gaseous Si2H5, name: disilanyl radical | ωB97M-V//ωB97X-D3(BJ) | weight of Si-centered 3p orbitals in the vertical-ionization hole orbital: 83 % | weight of H-centered 1s orbitals in the vertical-ionization hole orbital: 7 % | weight of Si-centered 3s orbitals in the vertical-ionization hole orbital: 6 % | √⟨r²⟩ of the orbital emptied upon vertical ionization: 1.7 Å